First-principles data

MgBe3Cd2Se6 (space group P1) by HSE06 hybrid DFT => formation energy referenced to the Cc phases of Be2CdSe3 and Mg2CdSe3 22.20 meV/atom